Computed values

[r2SCAN] CaGaSiN₃ in Pmc2₁: magnetic moment per atom = 0.00 Bohr magnetons per atom
[r2SCAN, of the electrons alone, at long wavelengths] Mg31Zn8GeO40 in P4/m: refractive index n = 1.896, optical anisotropy Δn = 0.028
[a learned potential, harmonic, on a structure that the potential relaxed and DFT didn't] CsSc10Hf4Te24 in C2/m, element: Cs: lowest Γ-point optical phonon frequency from a machine-learned potential (negative if imaginary) = 17 cm-1, highest zone-centre mode wavenumber from an ML force field neglecting LO/TO splitting = 266 cm-1, MLIP-predicted frequency of the softest cell-doubling mode (negative for an unstable mode) = 6 cm-1, wavenumber of the largest imaginary mode from a machine-learned force field (written as negative, 0 if absent) = 0 cm-1, highest phonon wavenumber calculated with a machine-learning force field = 266 cm-1, average phonon frequency from a machine-learning interatomic potential = 124 cm-1
[r2SCAN] FeNi3 in Cmmm: ΔE_f = -0.09 eV/atom
[HSE06] β-gallium sesquiselenide in Cc: theoretical direct band gap = 2.12 eV, bandgap calculated with spin–orbit coupling (SOC) = 2.06 eV; vs observed: band gap = 1.98 eV (β, 300 K, electrical), band gap = 2.04 eV (β, 77 K, indirect, electroabsorption)
[PBEsol] Li₆Sr₂HgO₆ in R3̄: volume per atom = 11.4 Å3/atom
[HSE06+D3] CdZnGe₂N₄ in Pc: ΔE_f = -0.20 eV/atom
[r2SCAN+rVV10] NH₄Mo₃S₆·NH₃ in Pm, (010)-oriented surface: surface energy = 0.37 J m⁻²